Computed values

RbKSe5 [Cm], (010) surface, 21.0 Å film; PET-OMat-S (machine-learned potential); specific surface energy: 0.18 J m-2
Sc4C2SbTe [No. 187], (11-20) face, 8.6 Å film; TM (remark: doubtful: it includes the strain energy of another functional's geometry); specific surface energy: 1.50 J m-2
PtCu2Al2 [No. 156], (11-20) face, 8.1 Å film; r2SCAN-L (remark: doubtful: it includes the strain energy of another functional's geometry); specific surface energy: 1.31 J m-2
Hf4Ru3Ir [I4/mmm], (100) surface, 9.1 Å film; HISS (remark: doubtful: it includes the strain energy of another functional's geometry); specific surface energy: 2.39 J m-2
Mg3Au2Ag2 [No. 166], (0001) face, 20.1 Å film; vdW-DF3-opt1 (remark: doubtful: it includes the strain energy of another functional's geometry); specific surface energy: 1.08 J m-2
YPt2Al [No. 166], (11-20) face, 4.3 Å film; MS-PBEl (remark: doubtful: it includes the strain energy of another functional's geometry); specific surface energy: 1.50 J m-2
Ba2ThCu2S5 [No. 12], (010) face, 6.1 Å film; r2SCAN+SOC (remark: doubtful: it includes the strain energy of another functional's geometry); specific surface energy: 0.91 J m-2
Au5Cu3 [No. 123], (110) face, 8.0 Å film; MACE-MPA-0 (machine-learned potential); specific surface energy: 0.97 J m-2
Ti5WCo4 [P4/mmm], (110) surface, 6.4 Å film; HISS (remark: doubtful: it includes the strain energy of another functional's geometry); specific surface energy: 2.32 J m-2
ordered Sc0.5In0.25Al0.25N [No. 99], (110) face, 8.9 Å film; r2SCAN meta-GGA; specific surface energy: 0.98 J m-2
InSbSe2 [No. 166], (11-20) face, 6.2 Å film; r2SCAN+rVV10+SOC (remark: doubtful: it includes the strain energy of another functional's geometry); specific surface energy: 0.51 J m-2
K2HSBr [No. 11], (010) face, 9.6 Å film; r2SCAN+D4; specific surface energy: 0.28 J m-2
VCo5 [No. 65], (100) face, 8.7 Å film; r2SCAN meta-GGA (remark: doubtful: it includes the strain energy of another functional's geometry); specific surface energy: 2.54 J m-2
HfTa4Ir5 [No. 123], (110) face, 6.1 Å film; r2SCAN meta-GGA; specific surface energy: 2.80 J m-2
InGa2Al3P6 [C2], (100) surface, 17.6 Å film; r2SCAN+D4 (remark: doubtful: it includes the strain energy of another functional's geometry); specific surface energy: 1.07 J m-2
MnFeAl2 [No. 119], (100) face, 7.2 Å film; HISS (remark: doubtful: it includes the strain energy of another functional's geometry); specific surface energy: 1.54 J m-2